First-principles data

DFT-PBEsol predicts that Nd₂InGa (No. 123) has an energy of formation of -0.54 eV/atom.
DFT-r2SCAN predicts that Bi₂Au₂Sn (No. 156) has a density of 11.61 g/cm³, a mean distance to the nearest neighbour of 2.910 Å, a lattice constant a of 4.324 Å, a lattice constant c of 8.221 Å and a mean distance from the Bi site to its first shell of neighbours of 3.194 Å.
PET-OMat-S (machine-learned potential) gives BaLi₄Bi₂ (No. 166) a shear modulus (Hill average) of 19.77 GPa, a Young's modulus (Hill average) of 46.84 GPa, an elastic constant C11 of 58.98 GPa, an elastic constant C12 of 11.54 GPa, an elastic constant C13 of 7.35 GPa and an elastic constant C33 of 52.89 GPa.
r2SCAN+rVV10 gives Fr₂PtH₄ (No. 139) a mean electron mass of 0.47 m_e.